Simulation summary

Calculations on an O atom (bonded to 1 In and 2 Ga; to 2 In and 2 Ga without the defect; 2.40 Å from the defect) at an O vacancy holding two H (charge +2; as one H on metal and a hydroxyl; the missing O was bonded to 1 In and 2 Ga; nearest metals Ga at 1.9 Å, Ga at 2.1 Å, In at 2.3 Å, Zn at 2.9 Å and Zn at 3.1 Å) in InGaZnO4 with an amorphous structure with r2SCAN (remark: not checked against measurements; a learned potential made the glass; includes a lasting rearrangement of the glass; without the cell's charged background, about 0.2 eV higher per unit of positive charge; with the core hole its sign may differ) yield an O 1s XPS binding energy shift (initial-state approximation) referenced to the mean of all O sites in the defect-free film of 0.53 eV and an initial-state O 1s core-level binding energy shift relative to the same atom in the defect-free structure of 0.55 eV.